DFT results

* cleavage of the Si–N bond in the silicon nitride model cluster Si(NH₂)₃-N(SiH₃)₂ by aqueous HF₂⁻ in the presence of NH₄⁺, associative reaction path, 1 M etchant as a preformed complex, 3 added explicit waters: LC-ωPBE-D3(BJ)/SMD//B3LYP-D4 (remark: this method missed its lab check; the change with temperature is unreliable; probably overstates the barrier, as another protonated group would leave first; a lower path may exist; ωB97M-V's Si-N barriers are far below those from measured etch rates) log10 of the Eyring rate per bond in s⁻¹ (80 °C, 1 mol/L of preassociated etchant) -3.8
* aqueous reaction Si(OH)₂NH(SiH₂NH)₂ (ring cluster model of silicon nitride) + HF₂⁻ with Si–N cleavage at Si(OH)₂-NH, microsolvated by 3 extra waters, 1 mol/L etchant, associative route: ωB97M-V/C-PCM//B3LYP-D4 (remark: this method missed its lab check; the change with temperature is unreliable; ωB97M-V's Si-N barriers are far below those from measured etch rates) log10 of the Eyring rate per bond in s⁻¹ (80 °C, 1 mol/L of etchant) 1.3
* aqueous cleavage of the Si-O bond of SiF2-O in the ring SiF2O(SiH2O)4 (a cluster model of SiO2) by F⁻, microsolvated by 3 extra waters, 1 mol/L etchant, associative route: LC-ωPBE-D3(BJ)/SMD//B3LYP-D4 (remark: this method missed its lab check; the change with temperature is unreliable) log10 of the Eyring rate per bond in s⁻¹ (80 °C, 1 mol/L of etchant) 5.5
* aqueous cleavage of the Si-O bond of Si(OH)3-OH by two HF, associative reaction path, 1 M etchant as a preformed complex, 3 added explicit waters: PBE0-D3(BJ)/SMD//B3LYP-D4 (remark: this method missed its lab check; the change with temperature is unreliable) log10 of the Eyring rate per bond in s⁻¹ (80 °C, 1 mol/L of preassociated etchant) 2.6
* aqueous cleavage of the Ti-N bond of Ti(OH)3-NH2 (a cluster model of the oxidised surface of a nitride of Ti) by HO2⁻ (keeping its O-O bond), extra explicit waters: 3, etchant: 1 M, path: new group binds to the metal first: r2SCAN-D4/SMD//B3LYP-D4 (remark: this method missed its lab check; the change with temperature is unreliable; the metal has fewer neighbors than in many solids, so may react far more easily than its film; the metal may hold too few waters; ωB97M-V's barriers on metals are below measured ones) log10 of the Eyring rate per bond in s⁻¹ (80 °C, 1 mol/L of etchant) 7.4
* breaking of the germanium–germanium bond in GeH(SiH₃)₂-GeH₃ (a molecular model of SiGe) by the HF₂⁻ ion in water, microsolvated by 3 additional H2O, c(etchant) = 1 mol/L, direct path without an adduct: PBE0-D3(BJ)/SMD//B3LYP-D4 (remark: this method missed its lab check; the change with temperature is unreliable; ωB97M-V's barriers for Ge and SiGe are far above those from measured etch rates) log10 of the Eyring rate per bond in s⁻¹ (80 °C, 1 mol/L of etchant) -13.9
* combined attack of HF(aq) and H₃O⁺(aq) that cleaves the Si–N bond in silicon nitride modeled as the cluster SiF₃-N(SiH₃)₂, associative reaction path, 1 M etchant as a preformed complex, 3 added explicit waters: LC-ωPBE-D3(BJ)/SMD//B3LYP-D4 (remark: this method missed its lab check; the change with temperature is unreliable; ωB97M-V's Si-N barriers are far below those from measured etch rates) log10 of the Eyring rate per bond in s⁻¹ (80 °C, 1 mol/L of preassociated etchant) 3.8
* aqueous cleavage of the Si-O bond of Si(CH3)3-OSi(OH)3 (a cluster model of a silylated oxide or low-k film) by HF with acetic acid, associative reaction path, 1 M etchant as a preformed complex, 3 added explicit waters: ωB97M-V/C-PCM//B3LYP-D4 (remark: this method missed its lab check; the change with temperature is unreliable) log10 of the Eyring rate per bond in s⁻¹ (80 °C, 1 mol/L of preassociated etchant) -5.5